- NbB2 (P-3m1), point defect Bi_{Nb}, 1 in 18: GGA-PBEsol substitution energy E_sub 8.32 eV
- Ti2Ag (I4/mmm), point defect Na_{Ag}, 20% Na: LDA average DOS within approximately ±0.4 eV of the Fermi level 0.870 states/eV per atom